Computed values

compound, case, method, remark, result
O diffusion along the coincidence interface of Ir(111) with N-terminated WC-type TaN(0001), "matched at 16:13 surface cells, rotated by 13.9°, TaN strained by 2.7% and 2.7%", DFT (PBEsol), "the same calculation in r2SCAN missed its lab check; an idealized interface; metastable, as the host can rebuild around the defect; some host atoms leave their sites in the lowest form", Em(O_i) along [1̄01] 1.84 eV; Em(O_i) along [12̄1] 1.84 eV
intergranular diffusion of oxygen along the Σ3(112)[11̄0] symmetrical tilt boundary of bcc tantalum, -, DFT (r2SCAN), this method missed its lab check, Em(O_i) along [11̄0] 1.49 eV; Em(O_i) along [111̄] 1.46 eV